According to MACE-MPA-0 (machine-learned potential), NbWC2 (space group Pmm2) (constrained to the WMoC2 lattice) has a lowest optical phonon at the zone centre (negative if imaginary) of 160.6 cm⁻¹.
At the WC level, BaLaCuO4 (space group I4mm) shows a formation energy of -2.45 eV/atom.